DD-RSH-CAM run on Na2NiGaF7 (Imma), Cd substituting for Na (site 1 of 2), 1 in 8 (remark: not the ground state) finished: computed widest gap near the Fermi level = 6.047 eV, computed gap between filled and empty levels = 3.050 eV, net spin moment of the cell = 9 μB, largest spin moment on one atom = 1.882 μB
r2SCAN+D4 run on cubic Na16Ba6N (Im-3m, No. 229), neutral H interstitial defect, 46-atom cell, μi = μi(pure element) finished: formation energy = -0.9 eV
r2SCAN meta-GGA run on (110) tetragonal Mg5Pd surface (P4/mmm, No. 123), film thickness 9.1 Å finished: work function = 3.8 eV
r2SCAN+rVV10 run on tetragonal Ru2CoCu2Al5 (P4mm, No. 99), Fe dopant on a Co site, 1 out of 4 finished: density of states within about 0.4 eV of the Fermi level = 0.349 states/eV per atom, spin polarisation near the Fermi level = -5.98 %, net spin moment of the cell = 3.672 μB, largest spin moment on one atom = 2.327 μB
DFT (PBEsol) run on hexagonal copper germanide (Cu3Ge) (P63/mmc, No. 194), (10-10) slab, film thickness 13.6 Å finished: surface energy = 1.2 J/m2
HSE06 hybrid DFT run on (110) cubic TbPo surface (Fm-3m, No. 225), film thickness 9.0 Å finished: computed band gap = 0.0 eV
DFT (PBEsol) run on ScNbCo2 (P4/mmm), (110) surface, 4.3 Å film finished: density of states within about 0.2 eV of the Fermi level = 0.872 states/eV per atom, largest spin moment on one atom = 0.000 μB
r2SCAN+D3(BJ) run on Zr2TiS4Se2 (Cm) finished: formation energy = -1.7 eV/atom